First-principles data

Within transition-state theory on r²SCAN+rVV10, the reaction MoCl5 → MoCl5* (between the inhibitors) at a full inhibitor layer of ethanol (bound by EtOH → C2H5O* + ½ H2; 5.7 per nm²) on bare Ru(0001) (1.57 nm² cell, gas at 10 Pa) (remark: not checked against measurements; from a constrained structure, not a true saddle; the adsorbed precursor is ionized, so this holds only at about one per cell; the inhibitors move aside, over an unknown barrier; the top may be a constrained point on the way into the layer; with estimated vibrations) is found to have an Arrhenius activation energy for reaction from the adsorbed state (400 °C) of 0.28 eV, a lg(A/s⁻¹) for the forward reaction of the adsorbed reactant, T = 400 °C of 12.2 and a log10 of the first-order rate constant for reaction of the adsorbed species, in s⁻¹, at 400 °C of 10.1.
Within transition-state theory on rev-vdW-DF2//r²SCAN+rVV10, the reaction [C2H3O2]* + HfI4 → I* + [C2H3O2]HfI3* at a full inhibitor layer of acetic acid (bound by AcOH → C2H3O2* + ½ H2; 6.7 per nm²) on clean copper (111) surface (10 Pa gas pressure, 1.48 nm² cell) (remark: not checked against measurements; the top may be a constrained point on the way into the layer; with estimated vibrations) is found to have an Arrhenius activation energy for reaction from the adsorbed state (250 °C) of 0.39 eV, a log10 of the first-order rate constant for reaction of the adsorbed species, in s⁻¹, at 250 °C of 10.0 and a log10 of the one-way (forward) rate per site in s⁻¹ at 250 °C, with no reverse reaction of -1.3.
The reaction O-H* + Ru(tmm)(CO)3 → O-Ru(CO)3(tmm·H)* (Ru(tmm)(CO)3 = tricarbonyl(trimethylenemethane)ruthenium) at a full inhibitor layer of 1,2,4-triazole (bound by triazole + OH* → C2H2N3* + H2O; 3.4 per nm²), less one molecule per cell, on amorphous SiO2 with 4.1 OH per nm² (1.45 nm² cell, gas at 10 Pa) was studied in transition-state theory on rev-vdW-DF2//r²SCAN+rVV10 (remark: not checked against measurements; one patch of a glass that a learned potential made; the slab has a lower form; with estimated vibrations), where its Arrhenius activation energy for reaction from the adsorbed state (250 °C) equals 1.47 eV, its log10 of the first-order rate constant for reaction of the adsorbed species, in s⁻¹, at 250 °C equals -1.4, its log10 of the backward rate constant (s⁻¹) at 250 °C equals 3.5 and its log10 of the one-way (forward) rate per site in s⁻¹ at 250 °C, with no reverse reaction equals -10.0.
Within transition-state theory on optB88-vdW//r²SCAN+rVV10, the reaction MoCl5 → MoCl4* + Cl* at a full inhibitor layer of acetic acid (bound by AcOH + OH* → C2H3O2* + H2O; 4.5 per nm²) on monoclinic ZrO$_{2}$($\bar{1}$11), hydroxylated (4.5 bridging OH per nm²) (10 Pa gas pressure, 1.33 nm² cell) (remark: not checked against measurements; a higher saddle may lie on the way; an unconfirmed saddle; other bonds change too; with estimated vibrations) is found to have an Arrhenius activation energy for reaction from the adsorbed state (400 °C) of 1.00 eV, a log10 of the first-order rate constant for reaction of the adsorbed species, in s⁻¹, at 400 °C of 3.2 and a log10 of the one-way (forward) rate per site in s⁻¹ at 400 °C, with no reverse reaction of -3.9.
Within transition-state theory on r²SCAN+rVV10, the reaction [C4H9S]* + MoO2Cl2 → Cl* + [C4H9S]MoO2Cl at a full inhibitor layer of butanethiol (bound by BuSH + OH* → C4H9S* + H2O; 5.2 per nm²) on amorphous InGaZnO4 with 6.9 OH per nm² (1.16 nm² cell, gas at 10 Pa) (remark: not checked against measurements; from a constrained structure, not a true saddle; one patch of a glass that a learned potential made; the slab has a lower form; the top may be a constrained point on the way into the layer; with estimated vibrations) is found to have an Arrhenius activation energy for reaction from the adsorbed state (400 °C) of 0.33 eV, a lg(A/s⁻¹) for the forward reaction of the adsorbed reactant, T = 400 °C of 12.2, a log10 of the first-order rate constant for reaction of the adsorbed species, in s⁻¹, at 400 °C of 9.7, a log10 of the backward rate constant (s⁻¹) at 400 °C of 8.0 and a log10 of the reaction probability at 400 °C of -4.5.
Within transition-state theory on r²SCAN+rVV10, the reaction Mo(CO)6 → Mo(CO)5* + CO* at a full inhibitor layer of 1,2,4-triazole (bound by triazole → C2H3N3*; 2.7 per nm²), less one molecule per cell, on bare W(110) (1.48 nm² cell, gas at 10 Pa) (remark: not checked against measurements; an unconfirmed saddle; with estimated vibrations) is found to have an Arrhenius activation energy for reaction from the adsorbed state (250 °C) of 0.70 eV, a lg(A/s⁻¹) for the forward reaction of the adsorbed reactant, T = 250 °C of 13.1, a log10 of the first-order rate constant for reaction of the adsorbed species, in s⁻¹, at 250 °C of 6.3, a log10 of the backward rate constant (s⁻¹) at 250 °C of 11.8 and a log10 of the one-way (forward) rate per site in s⁻¹ at 250 °C, with no reverse reaction of 4.1.
The reaction SiH4 → SiH3* + H* on clean Si$_{0.5}$Ge$_{0.5}$(100)-p(2×2) with buckled dimers (10 Pa gas pressure, 1.22 nm² cell) was studied in transition-state theory on r²SCAN+rVV10 (remark: this method missed its lab check on sticking probabilities; a lower path may exist; one random arrangement of the alloy), where its Arrhenius activation energy for reaction from the adsorbed state (250 °C) equals 0.38 eV, its lg(A/s⁻¹) for the forward reaction of the adsorbed reactant, T = 250 °C equals 12.1, its log10 of the first-order rate constant for reaction of the adsorbed species, in s⁻¹, at 250 °C equals 8.4, its log10 of the backward rate constant (s⁻¹) at 250 °C equals -5.5 and its log10 of the reaction probability at 250 °C equals -3.0.
The reaction Si-H* + BCl3 → Si-Cl* + BHCl2 on Si(110):H with one Si–H bond per top-layer atom (10 Pa gas pressure, 1.25 nm² cell) was studied in transition-state theory on r²SCAN+rVV10 (remark: this method missed its lab check on sticking probabilities), where its Arrhenius activation energy for reaction from the adsorbed state (250 °C) equals 1.02 eV, its lg(A/s⁻¹) for the forward reaction of the adsorbed reactant, T = 250 °C equals 11.5, its log10 of the first-order rate constant for reaction of the adsorbed species, in s⁻¹, at 250 °C equals 1.6, its log10 of the backward rate constant (s⁻¹) at 250 °C equals 0.2 and its log10 of the reaction probability at 250 °C equals -12.0.
The reaction Hf(NEtMe)4 → C12H31HfN4* + H* (by C-H scission; Hf(NEtMe)4 = tetrakis(ethylmethylamido)hafnium) on bare Mo(110) (1.12 nm² cell, gas at 10 Pa) was studied in transition-state theory on r²SCAN+rVV10 (remark: this method missed its lab check on sticking probabilities; crowded by its periodic images), where its Arrhenius activation energy for reaction from the adsorbed state (250 °C) equals 0.36 eV, its lg(A/s⁻¹) for the forward reaction of the adsorbed reactant, T = 250 °C equals 13.4, its log10 of the first-order rate constant for reaction of the adsorbed species, in s⁻¹, at 250 °C equals 9.9, its log10 of the backward rate constant (s⁻¹) at 250 °C equals 4.3 and its log10 of the reaction probability at 250 °C equals 0.0.
Within transition-state theory on optB88-vdW//r²SCAN+rVV10, the reaction [C4H12NSi]* + Ru(tmm)(CO)3 → [C4H12NSi]Ru(tmm)(CO)2* + CO (Ru(tmm)(CO)3 = tricarbonyl(trimethylenemethane)ruthenium) at a full inhibitor layer of bis(dimethylamino)dimethylsilane (bound by SiMe2(NMe2)2 + H* → SiC4H12N* + C2H7N; 1.9 per nm²) on disordered RuO$_{2}$ adlayer on Ru(0001) with surface OH coverage of 3.8 per nm² (model of native RuOx on Ru) (10 Pa gas pressure, 1.57 nm² cell) (remark: not checked against measurements; an unconfirmed saddle; its electronic state is in doubt; one patch of a glass that a learned potential made; with estimated vibrations) is found to have an Arrhenius activation energy for reaction from the adsorbed state (250 °C) of 1.95 eV, a log10 of the first-order rate constant for reaction of the adsorbed species, in s⁻¹, at 250 °C of -6.3, a log10 of the backward rate constant (s⁻¹) at 250 °C of 6.7 and a log10 of the reaction probability at 250 °C of -17.9.
Within transition-state theory on rev-vdW-DF2//r²SCAN+rVV10, the reaction aniline → C6H6N* + H* (by C-H scission, on the surface's metal atoms) on clean TiN (100) facet (10 Pa gas pressure, 1.16 nm² cell) (remark: this method missed its lab check on sticking probabilities) is found to have an Arrhenius activation energy for reaction from the adsorbed state (250 °C) of 1.42 eV, a log10 of the first-order rate constant for reaction of the adsorbed species, in s⁻¹, at 250 °C of -1.0, a log10 of the backward rate constant (s⁻¹) at 250 °C of 7.6 and a log10 of the reaction probability at 250 °C of -8.4.
The reaction NH2* + MeSH → SMe* + NH3 (MeSH = methanethiol) on amorphous Si$_{3}$N$_{4}$, surface groups: 4.3 NH$_{2}$/nm² + 4.3 NH/nm² (10 Pa gas pressure, 1.16 nm² cell) was studied in transition-state theory on ωB97M-V//r²SCAN+rVV10 (remark: r2SCAN+rVV10 missed its lab check on sticking probabilities; its edge-sharing tetrahedra may be unusually reactive; one patch of a glass that a learned potential made; the slab has a lower form), where its Arrhenius activation energy for reaction from the adsorbed state (250 °C) equals 1.20 eV, its log10 of the first-order rate constant for reaction of the adsorbed species, in s⁻¹, at 250 °C equals 0.2, its log10 of the backward rate constant (s⁻¹) at 250 °C equals -0.1 and its log10 of the reaction probability at 250 °C equals -11.2.
The reaction [C3H7O]* + Mo(CO)6 → [C3H7O]Mo(CO)5* + CO at a full inhibitor layer of isopropanol (bound by iPrOH + OH* → C3H7O* + H2O; 3.6 per nm²) on amorphous Al2O3 with 7.2 OH per nm² (1.11 nm² cell, gas at 10 Pa) was studied in transition-state theory on r²SCAN+rVV10 (remark: not checked against measurements; one patch of a glass that a learned potential made; the slab has a lower form; with estimated vibrations), where its Arrhenius activation energy for reaction from the adsorbed state (250 °C) equals 1.70 eV, its lg(A/s⁻¹) for the forward reaction of the adsorbed reactant, T = 250 °C equals 12.3, its log10 of the first-order rate constant for reaction of the adsorbed species, in s⁻¹, at 250 °C equals -4.1, its log10 of the backward rate constant (s⁻¹) at 250 °C equals 10.7 and its log10 of the reaction probability at 250 °C equals -16.8.
Within transition-state theory on HSE06-D3(BJ)//r²SCAN+rVV10, the reaction O-H* + EtI → O-C2H5* + HI (EtI = iodoethane) on amorphous HfO$_{2}$ with 6.7 OH/nm² (10 Pa gas pressure, 1.19 nm² cell) (remark: r2SCAN+rVV10 missed its lab check on sticking probabilities; one patch of a glass that a learned potential made; the saddle may be that of another motion) is found to have an Arrhenius activation energy for reaction from the adsorbed state (250 °C) of 1.27 eV, a log10 of the first-order rate constant for reaction of the adsorbed species, in s⁻¹, at 250 °C of -0.2, a log10 of the backward rate constant (s⁻¹) at 250 °C of 6.2 and a log10 of the reaction probability at 250 °C of -7.6.
The reaction [C2H3O2]* + HfCl4 → Cl* + [C2H3O2]HfCl3* at a full inhibitor layer of acetic acid (bound by AcOH → C2H3O2* + ½ H2; 6.8 per nm²), less one molecule per cell, on clean cobalt (0001) surface (10 Pa gas pressure, 1.47 nm² cell) was studied in transition-state theory on r²SCAN+rVV10 (remark: not checked against measurements; from a constrained structure, not a true saddle; with estimated vibrations), where its Arrhenius activation energy for reaction from the adsorbed state (250 °C) equals 0.45 eV, its lg(A/s⁻¹) for the forward reaction of the adsorbed reactant, T = 250 °C equals 13.1, its log10 of the first-order rate constant for reaction of the adsorbed species, in s⁻¹, at 250 °C equals 8.8, its log10 of the backward rate constant (s⁻¹) at 250 °C equals 11.0 and its log10 of the one-way (forward) rate per site in s⁻¹ at 250 °C, with no reverse reaction equals 4.1.
The reaction GeH4 → GeH3* + H* on clean p(2×2)-reconstructed Ge(100) surface with asymmetric dimers (10 Pa gas pressure, 1.28 nm² cell) was studied in transition-state theory on r²SCAN+rVV10 (remark: this method missed its lab check on sticking probabilities; a lower path may exist), where its Arrhenius activation energy for reaction from the adsorbed state (250 °C) equals 0.57 eV, its lg(A/s⁻¹) for the forward reaction of the adsorbed reactant, T = 250 °C equals 12.2, its log10 of the first-order rate constant for reaction of the adsorbed species, in s⁻¹, at 250 °C equals 6.6, its log10 of the backward rate constant (s⁻¹) at 250 °C equals -3.5 and its log10 of the one-way (forward) rate per site in s⁻¹ at 250 °C, with no reverse reaction equals -0.4.
Within transition-state theory on HSE06-D3(BJ)//r²SCAN+rVV10, the reaction OH* + AcOH → OAc* + H2O (AcOH = acetic acid) on amorphous TiO$_{2}$ with 4.1 OH/nm² (10 Pa gas pressure, 1.46 nm² cell) (remark: r2SCAN+rVV10 missed its lab check on sticking probabilities; one patch of a glass that a learned potential made) is found to have an Arrhenius activation energy for reaction from the adsorbed state (250 °C) of 0.20 eV, a log10 of the first-order rate constant for reaction of the adsorbed species, in s⁻¹, at 250 °C of 10.7, a log10 of the backward rate constant (s⁻¹) at 250 °C of 12.8 and a log10 of the reaction probability at 250 °C of 0.0.